Task: estimate the B3LYP-D4/C-PCM result for the first transition state in the aqueous cleavage of the Ti-N bond of Ti(OH)3-NHTi(OH)3 (a cluster model of the oxidised surface of a nitride of Ti) by HF2⁻ with NH4⁺ (3 further explicit waters, etchant at 1 mol/L, its parts already together, a path on which the metal first binds the new group; at this point: Ti-F forms).
Answer: Ti-N distance (bond to the leaving group) 2.117 Å, magnitude of the imaginary frequency 55 cm-1, Ti-F distance (forming bond) 2.654 Å and angle between the forming bond and the bond to the leaving group 94 degrees